| Compound | Space group | System | Theory | Remark | Isotropic ²⁹Si hyperfine parameter A_iso [MHz] | ²⁹Si dipolar hyperfine coupling T (A∥ = a_iso + 2T) [MHz] |
|---|---|---|---|---|---|---|
| Si | - | complex of a substitutional Au atom and a vanadium interstitial defect, charge +1, spin 1/2, about C2v symmetry, nucleus: Si with 3 Si at 2.33 to 2.36 Å and 1 Au at 2.40 Å, 4.65 Å from the atom with the most spin, mean of 2 alike | r2SCAN on HSE06 geometries | the ground state is unsure; may be spin-contaminated; rough, as it's sensitive to the k-mesh; the isotropic part lacks core polarization | 80.9 | 20.3 |
| 3C-SiC | F-43m, #216 | complex of Al at the Si position and a C vacancy (Al_Si–V_C), 3C polytype, charge 0, spin 1/2, about Cs symmetry, nucleus: Si with 3 C at 1.86 to 1.91 Å, 3.22 Å from the atom with the most spin, mean of 2 alike | r2SCAN on HSE06 geometries | the isotropic part lacks core polarization | -96.7 | -10.9 |
| ZnO | - | complex of Ag at the Zn position and Si at the Zn position (Ag_Zn–Si_Zn), charge +2, spin 1/2, about C1 symmetry, nucleus: Si with 4 O at 1.63 to 1.67 Å, part of the defect, 3.59 Å from the atom with the most spin | DD-PBE0 on HSE06 geometries | the isotropic part lacks core polarization | 0.06 | -0.21 |
| tetragonal ZrSiO4 | I41/amd, #141 | complex of F at the O position and La at the Zr position (F_O–La_Zr), charge +1, spin 1/2, about C1 symmetry, nucleus: Si with 4 O at 1.61 to 1.66 Å, 2.87 Å from the atom with the most spin | r2SCAN on HSE06 geometries | the defect's images may have set the spin's place; the isotropic part lacks core polarization | 13.8 | -0.50 |
| HfSiO4 | I41/amd | Si on Hf's site next to Si on Hf's site, charge -1, spin 1/2, about C1 symmetry, nucleus: Si with 4 O at 1.60 to 1.68 Å, part of the defect, 2.89 Å from the atom with the most spin | r2SCAN on HSE06 geometries | this charge is never the stable one; the isotropic part lacks core polarization | 6.85 | -1.70 |
| beta-Si3N4 | P63/m, #176 | complex of Mg at the Si position and antisite Si on the N sublattice (Mg_Si–Si_N), charge 0, spin 1/2, on the N site with 3 Si at a mean 1.73 Å, about Cs symmetry, nucleus: Si with 3 N at 1.87 to 1.99 Å, part of the defect, 4.6 Å from the atom with the most spin | r2SCAN on HSE06 geometries | the isotropic part lacks core polarization | -0.50 | 0.17 |
| α-quartz SiO2 | P3221 | B on Si's site next to S on O's site, charge +2, spin 1/2, about C1 symmetry, nucleus: Si with 3 O at 1.58 to 1.60 Å and 1 S at 2.36 Å, 2.36 Å from the atom with the most spin | PBEsol on HSE06 geometries | the isotropic part lacks core polarization | 19.1 | 0.62 |
| sinoite (Si2N2O) | - | complex of Al at the Si position and Al at the Si position (Al_Si–Al_Si), charge 0, spin 1, about C1 symmetry, nucleus: Si with 1 O at 1.61 Å and 3 N at 1.67 to 1.77 Å, 3.38 Å from the atom with the most spin | r2SCAN on HSE06 geometries | the isotropic part lacks core polarization | 12.9 | 0.26 |
| monoclinic ZrO2 | P21/c | La on Zr's site next to Si on Zr's site, charge 0, spin 1/2, about C1 symmetry, nucleus: Si with 4 O at 1.63 to 1.69 Å, part of the defect, 3.07 Å from the atom with the most spin | PBEsol on HSE06 geometries | a lower, rearranged state exists; the isotropic part lacks core polarization | 9.34 | -0.46 |
| beta-Ga2O3 | C2/m | Fe on Ga's site next to Si on Ga's site, charge +1, spin 5/2, on the Ga site with 4 O at a mean 1.84 Å and the Ga site with 6 O at a mean 2.00 Å, about Cs symmetry, nucleus: Si with 4 O at 1.65 Å, part of the defect, 3.29 Å from the atom with the most spin | DD-PBE0 on HSE06 geometries | the isotropic part lacks core polarization | -0.67 | -0.40 |